{"compound": "surface reaction CH₂NH_ads → CH₂_ads + NH_ads over W(110)", "method": "r²SCAN+rVV10//rev-vdW-DF2", "remark": "the same calculation in rev-vdW-DF2 missed its lab check", "activation barrier relative to the adsorbed reactant [eV]": 0.70, "saddle-point energy with respect to the gaseous reactant [eV]": -2.48}
{"compound": "amorphous-phase InGaZnO₄", "system": "Ga atom (bonded to 4 O; 2.93 Å from the defect) at interstitial H (charge -1; as a hydroxyl; nearest metals Ga at 2.4 Å, Ga at 2.5 Å, Ga at 2.7 Å, In at 2.8 Å and Ga at 2.9 Å)", "method": "r2SCAN", "remark": "such values missed their lab check; a learned potential made the glass; it may ionize in a larger cell; metals trap two of the electrons, and in HSE06 such forms are almost never as stable as charge +1", "quadrupole interaction constant C_Q of the ⁷¹Ga nucleus [MHz]": 14.2, "η (EFG)": 0.31}
{"compound": "α-cristobalite SiO₂(101) surface with 4.9 single silanols/nm²", "system": "etch step (*O)3ZrF + H2O(g) → (*O)2ZrF(OH)···*OH (H2O adding across the Zr-O back bond; Zr in place of the reacting Si atom), simulation box with 1.63 nm² in-plane area", "method": "HSE06-D3(BJ)//r²SCAN+rVV10 with a CCSD(T) cluster correction", "remark": "not checked against measurements", "reactant adsorption energy (negative if bound) [eV]": -1.06, "E_rxn (product minus isolated reactants) [eV]": -0.31}
{"compound": "diamond cubic Si", "space_group": "Fd-3m", "system": "Mg on Si's site, charge -1, C3v but nearly Td symmetry, atom: the defect's Mg, with 4 Si as neighbours", "method": "r2SCAN", "remark": "a nearby empty level may soften the modes too much", "single-atom spring constant k_max along the stiffest direction with all other atoms clamped [eV/Å²]": 8.40, "on-site IFC (intermediate axis, other atoms fixed) [eV/Å²]": 7.19, "smallest eigenvalue of the on-site force-constant matrix with all other atoms held fixed [eV/Å²]": 5.43}
{"compound": "amorphous mixed oxide of indium, gallium and zinc in the atomic proportions 1:2:1", "system": "O atom (bonded to 2 Ga and 1 Zn; 3.45 Å from the defect) at interstitial H (charge -1; as H on metal; nearest metals In at 1.8 Å, Ga at 2.2 Å, Ga at 2.7 Å, Zn at 3.1 Å and In at 3.1 Å)", "method": "HSE06 on r²SCAN geometries", "remark": "such values missed their lab check; a learned potential made the glass; usually not the lowest form at this charge", "¹⁷O quadrupole coupling C_Q (eQV_zz/h) [MHz]": 5.54}
{"compound": "Ge dangling bond bonded to two Si atoms and one Ge atom near the interface between SiO₂ and fully relaxed Si₀.₅Ge₀.₅(001)", "system": "1.4 Å into the Si0.5Ge0.5 from interface 1, total charge 0, reaction: Ge-H → bare Ge + H in a nearby bond", "method": "RPBE + transition-state theory with a kT/h prefactor", "remark": "one path at one site in one model; the same calculation in HSE06 missed its lab check", "log10 of the ZPE-corrected forward rate constant in s⁻¹ at 125 °C": -10.3, "log10 of the ZPE-corrected forward rate constant in s⁻¹ at 400 °C": -0.6, "common logarithm of the zero-point-corrected back-reaction rate in s⁻¹ at 125 °C": 8.3, "common logarithm of the zero-point-corrected back-reaction rate in s⁻¹ at 400 °C": 10.4}
{"compound": "Sm-doped antipolar orthorhombic Pbca ZrO₂ with 6.25% Sm on the cation sites and 1.56% charge-compensating O vacancies on the O sites", "system": "relaxed lattice parameters and positions (zero stress), one Zr₃₀Sm₂O₆₃ SQS, no configurational averaging", "method": "HSE06 on r²SCAN+rVV10 geometries", "remark": "not checked against measurements; 4f levels left out", "computed bandgap (counting any defect levels) [eV]": 4.92}
{"compound": "amorphous mixed oxide of indium, gallium and zinc in the atomic proportions 5:1:3", "system": "O atom (bonded to 2 In and 2 Zn; 2.96 Å from the defect) at an O vacancy (charge 0; the missing O was bonded to 1 Ga and 2 Zn; nearest metals Ga at 1.6 Å, Zn at 1.7 Å, Zn at 1.7 Å, Zn at 3.0 Å and Zn at 3.2 Å)", "method": "LAK on r²SCAN geometries", "remark": "such values missed their lab check; a learned potential made the glass", "¹⁷O quadrupole coupling C_Q (eQV_zz/h) [MHz]": 1.59}